Task: estimate the DFT-r2SCAN result for tetragonal lithium amide.
Answer: magnetic moment per atom 0.0 μB per atom

Task: estimate the DFT-r2SCAN result for Be12Hf5Ba2 (R-3m).
Answer: magnetic moment per atom 0.0 μB per atom

Q: What does rev-vdW-DF2 give for Bi4Pt3Te2 (P31m)?
A: The magnetic moment per atom is 0.0 μB per atom.

Q: What does DFT-r2SCAN give for AlK5O4 (I222)?
A: The magnetic moment per atom is 0.0 μB per atom.